DFT results

amorphous Si2N2O with 1.7 NH2, 3.4 OH and 3.4 NH per nm², Br atom (no bond to the surface; accepting 3 H bonds from N, accepting an H bond from O) of reacted HBr (split into Br (with no bond to the surface) and H (on N)), coverage 0.85 per nm² | HSE06 ΔSCF on r²SCAN+rVV10 geometries (remark: its lab check passed, but had no case like this; one small patch, and a learned potential made the glass; the surface is metastable, as it has a lower form; other products may be lower) | core-level Br 3d5/2 binding energy (from the vacuum level of the adsorbate-free surface, calibrated to one measured line): 72.34 eV